- Cu substituting for Al at the coincidence interface of Al-terminated θ-CuAl2(001) with Ti(0001), most stable site, one antisite atom per 1.08 nm², matched at 3:15 surface cells, rotated by 15°, Ti strained by 0.1% and -3.6%: r2SCAN (remark: an idealized interface, with no sites tried inside the Ti; the partner has distorted; may not be fully relaxed; the host has moments that may be an artifact; the interface was relaxed in a higher electronic state) minimum Cu-Al separation at the Cu antisite 2.39 Å, minimum Cu-Ti separation at the Cu antisite 2.55 Å, nearest-neighbor Cu-Cu separation around the Cu antisite 2.55 Å, q_Bader(Cu antisite) -1.45 e, Hirshfeld spin moment of the Cu antisite atom 0.02 μB, volume of the Voronoi cell centred on the Cu antisite atom 14.4 Å3
- Cu substituting for Al at the coincidence interface of Al-terminated θ-CuAl2(001) with TiN(001), lowest-energy site, 1 antisite per 0.72 nm², 1:4 surface-cell coincidence, twist 0°, TiN strain 0.3% and 0.3%: r2SCAN (remark: an idealized interface, with no sites tried inside the TiN) minimum Cu-Al separation at the Cu antisite 2.48 Å, nearest-neighbor Cu-Cu separation around the Cu antisite 2.61 Å, minimum Cu-Ti separation at the Cu antisite 2.82 Å, minimum Cu-N separation at the Cu antisite 3.11 Å, q_Bader(Cu antisite) -1.60 e, volume of the Voronoi cell centred on the Cu antisite atom 14.5 Å3